Calculated properties

a mean-field microkinetic model on r2SCAN+rVV10//rev-vdW-DF2 (worse than guessing on published processes) predicts that thermal MoSi2 ALD on the Si termination of hexagonal MoSi2(10-11) with Mo(C6H6)2 in the first half-cycle and Si2H6 in the second (doses: 10 Pa for 2 s then 100 Pa for 10 s, with 5 s purges) (remark: this model missed its lab check; the model has no sink for the precursor's carbon, so any that stays limits growth; no growth of MoSi2; that may be false, as this functional puts deposition too far uphill; the lack of growth may be false, as a ligand can't leave in the model) has a net Mo gain per ALD cycle at a substrate temperature of 100 °C of 0.00 atoms/nm² and a net Si gain per ALD cycle at a substrate temperature of 100 °C of 0.00 atoms/nm².
r2SCAN+rVV10 predicts that the band of the Hf-O stretch of O bonded to Hf and Si (mixed with the motion of the slab's own bonds; Si-O stretch of O bonded to Hf and Si; one mode per cell) at the reacting site before the step O-H* + O-HfCl3* → (O)2HfCl2* + HCl (earlier: HfCl4 binds at O-H and loses Cl as HCl) on fully passivated Si(100)-2×1 with one OH on each dimer atom along one side of the row and one H on each along the other (supercell cross-section 1.2 nm²) has a harm. freq. of 494 cm⁻¹ and a harmonic frequency with H replaced by D of 494 cm⁻¹.
DD-r2SCAN gives an As substitutional on O (As_O) in α-Al2O3 (space group R-3c) (net spin moment: 0 μB for charge +5, 1 μB for charge +4) (remark: it has rearranged away from the named sites; an unsure charge correction) a mass-weighted structural difference ΔQ = (Σ m_i ΔR_i²)^½ between charge states +5 and +4 of 1.56 amu^½ Å and a max. atomic displacement, +5/+4 of 0.14 angstrom.
TASK on r2SCAN geometries gives N-site-doped GaN (P63mc, [Sn]/([Sn]+[N]) = 2.78%, N_Sn = 1.2×10²¹ cm⁻³) (neutral dopants on a regular lattice, r2SCAN cell of the dopant-free crystal, SOC off) (remark: not checked against measurements) a calculated mean energy of the second-lowest minority-spin Sn p level in the gap (above the valence band edge) of 2.10 eV, a calculated bottom of the second-lowest minority-spin Sn p level in the gap (above the valence band edge) of 1.93 eV, a calculated top of the second-lowest minority-spin Sn p level in the gap (above the valence band edge) of 2.35 eV, a filling of the second-lowest minority-spin Sn p level in the gap of 31 % and a share on Sn of the second-lowest minority-spin Sn p level in the gap of 35 %.
HSE06 gives the vacancy-Ca pair (V_O–Ca_Hf) in baddeleyite-type HfO2 (charge -1, spin 1/2, on the O site with 3 Hf at a mean 2.08 Å, about C1 symmetry, nucleus: Hf with 6 O at 2.04 to 2.23 Å, 3.44 Å from the atom with the most spin) (remark: hardly checked against measurements for such a metal; the orbital term is left out, and may be large; the isotropic part lacks core polarization) a ¹⁷⁷Hf principal hyperfine coupling constant (smallest in magnitude) of 92.3 MHz, a principal component of A(¹⁷⁷Hf) with the second-largest magnitude of 96.8 MHz and a principal component of A(¹⁷⁷Hf) with the largest absolute value of 127 MHz.
ωB97M-V/SMD//B3LYP-D4 predicts that the Al(OH)2(H2O)-NHAl(OH)2(H2O) + H2O2(aq) Al-N bond-cleavage step without O-O scission, on a cluster model of AlN (3 extra explicit H2O, [etchant] = 1 M, incoming ligand coordinates to the metal first) (remark: this method missed its lab check; includes the metal's uptake of water; the metal may hold too few waters; forms with a further bridge, which can be much lower, were left out) has an electronic energy of the entrance-channel complex relative to the separated-reactant asymptote of -94.3 kJ mol⁻¹, a ΔE_el(separated reactants → TS1, Al–O formation + 2 H transfers) of -41.0 kJ mol⁻¹, an electronic energy change from separated reactants to the intermediate in which the metal has gained a ligand other than water and the bond is still intact of -87.0 kJ mol⁻¹, an electronic energy ΔE_el of the second TS (H transfer with rupture of the Al–N bond) referenced to the infinitely separated reactants of -13.7 kJ mol⁻¹ and an E_el(product complex) − E_el(separated reactants) of -120.3 kJ mol⁻¹.
DD-PBE0 on r2SCAN geometries gives an interstitial Ta solute atom in organically modified silicate glass (SiCOH) with two methyl groups to every three Si (q = 0 e, averaged over the simulation cells) (remark: not checked against measurements; the glass is a bond-switching model; charge or spin leaves the guest in some cells; a saddle is unconfirmed; a lower path may be missing; an electronic state is unsure) a diffusion barrier for 10 Å of travel starting at the global-minimum site of 5.78 eV.
HSE06-D3(BJ)//r2SCAN+rVV10 predicts that the reaction O-H* + O-TiCl3* → (O)2TiCl2* + HCl (later ligand exchange; following O-H* + TiCl4 → O-TiCl3* + HCl; the grafted Ti is bonded to one O and one OH of the surface) on a-InGaZnO4 surface with an areal OH density of 6.9 × 10¹⁴ cm⁻² (slab area 1.16 nm² per cell) (remark: r2SCAN+rVV10 missed its lab check on barriers; one patch of a glass that a learned potential made) has an activation energy E_a of 0.58 eV, a transition-state energy relative to the adsorbed products of 0.23 eV and a maximum rise in energy from any state to a later one on the full reaction and desorption profile of 0.77 eV.
rev-vdW-DF2 gives the reaction NiCp(NO)* → Ni(Cp)* + NO* on Ni-terminated δ-Ni2Si(100) (axes b < a < c) precovered with 22.9 Ni per nm² (1.05 nm² cell) (remark: this method missed its lab check on clean surfaces' barriers; the barrier may be too high, as the path starts above the reactants' lowest state; the program warned about an electronic state; only an estimate, as no saddle converged) an activation energy from the adsorbed reactant of 0.46 eV, an E_TS − E(gas-phase reactant) of -3.33 eV and a transition-state energy relative to that on the clean surface, both referenced to the gas phase of -1.00 eV.
r2SCAN ΔSCF on r2SCAN+rVV10 geometries predicts that a C atom (bonded to 2 H, N and C; C-N 1.48 Å, C-C 1.52 Å) of intact adsorbed Hf(NEtMe)4 on (111)-oriented bixbyite In2O3 with a bare surface (adsorption density 0.56 nm⁻²) (remark: its lab check passed, but had no case like this) has a C 1s core-level binding energy (CLBE, from the surface's pre-adsorption vacuum level, aligned to one measured peak) of 291.15 eV.
r2SCAN on HSE06 geometries gives Ge on Si's site next to interstitial Na in alpha-quartz SiO2 (space group P3221) (charge 0, spin 1/2, about C1 symmetry, nucleus: O with 2 Si at 1.61 Å, 3.63 Å from the atom with the most spin) (remark: this charge is never the stable one; in a test radical the isotropic part was over 25% off the all-electron value) an isotropic hyperfine interaction with the oxygen-17 nucleus of -8.65 MHz and an anisotropic part b of the ¹⁷O hyperfine interaction (A∥ = a_iso + 2b) of -1.07 MHz.
LAK on r2SCAN geometries gives an O atom (bonded to 3 In and 1 Zn; 3.91 Å from the defect) at an O vacancy with one H 2.5 Å away (charge -1; as H on metal; the missing O was bonded to 4 In; the metals nearest to the vacant site are In at 1.9 Å, In at 2.0 Å, In at 2.0 Å, In at 2.4 Å and In at 3.7 Å) in a-InGaZnO (In:Ga:Zn = 4:1:1) (remark: such values missed their lab check; a learned potential made the glass; the structure isn't a minimum in HSE06; it may ionize in a larger cell; metals trap two of the electrons, and in HSE06 such forms are almost never as stable as charge +1; includes a lasting rearrangement of the glass) a ¹⁷O C_Q of 2.22 MHz.
r2SCAN gives an O atom (bonded to 1 Ga and 2 Zn; to 1 Ga and 3 Zn without the defect; 3.24 Å from the defect) at an O vacancy holding one H (charge -1; as H on metal; the missing O was bonded to 1 Ga and 2 Zn; nearest metals Zn at 1.5 Å, Zn at 2.1 Å, Ga at 2.7 Å, Ga at 2.9 Å and Ga at 3.4 Å) in amorphous oxide of Ga and Zn in the atomic ratio 1:1 (remark: such values missed their lab check; a learned potential made the glass; metals trap two of the electrons) a ¹⁷O C_Q of 3.44 MHz and an asymmetry parameter of the nuclear quadrupole interaction of 0.69.
PBEsol on r2SCAN geometries predicts that Sn diffusing by the vacancy mechanism in hexagonal TaB2 (space group P6/mmm) (on the Ta sublattice, in a pair with one Ta vacancy) (remark: not checked against measurements) has a solute–vacancy binding enthalpy at 0 K (positive when the pair is bound) of 0.32 eV.
HSE06 gives Si on Al's site next to a vacancy of Al in wurtzite AlN (space group P63mc) (charge -1, spin 1/2, about C1 symmetry, nucleus: N with 4 Al at 1.88 to 1.90 Å, 2.9 Å from the atom with the most spin) a smallest-magnitude principal value of the ¹⁴N hyperfine tensor of 2.11 MHz, an intermediate-magnitude principal value of the ¹⁴N hyperfine tensor of 2.12 MHz, a ¹⁴N HFC tensor principal value of greatest magnitude of 7.72 MHz and a core contribution to A_iso(¹⁴N) of -1.67 MHz.
DD-r2SCAN predicts that N on a lattice site (N_C) in cubic diamond (C) (net spin moment: 0 μB for charge +1, 1 μB for charge 0) (remark: such values missed their lab check) has a Franck–Condon relaxation energy in charge state +1 after a vertical transition from charge state 0 of 1.36 eV, a Huang–Rhys factor in charge state +1, starting from the geometry of charge state 0 of 14, an effective harmonic phonon energy of the q = +1 potential energy curve in the +1/0 configuration coordinate diagram of 100 meV, a Franck–Condon relaxation energy in charge state 0 after a vertical transition from charge state +1 of 1.42 eV, a Huang–Rhys factor in charge state 0, starting from the geometry of charge state +1 of 16 and an effective harmonic phonon energy of the q = 0 potential energy curve in the +1/0 configuration coordinate diagram of 88 meV.